indium(II) sulfide [I4/mmm, no. 139] by r²SCAN -> electronic contribution to the dielectric constant 11.31, lowest zone-center optical phonon frequency -32 cm⁻¹, maximum phonon frequency ω_max at Γ (with NAC) 300 cm⁻¹
half-Heusler FeTiTe by r²SCAN -> electronic contribution to the dielectric constant 19.22, frequency of the lowest-lying optical mode 235 cm⁻¹, maximum phonon frequency ω_max at Γ (with NAC) 363 cm⁻¹, ⟨Z*⟩(Fe) -6.78 e, maximum refractive index n over all polarization directions 4.38
lead oxymolybdate [C2/m, no. 12] by r²SCAN -> electronic contribution to the dielectric constant 4.53
NaInSe2 [R-3m, no. 166] by r²SCAN -> electronic contribution to the dielectric constant 6.47, frequency of the lowest-lying optical mode 95 cm⁻¹, maximum phonon frequency ω_max at Γ (with NAC) 223 cm⁻¹, maximum refractive index n over all polarization directions 2.67, ⟨Z*⟩(In) 3.36 e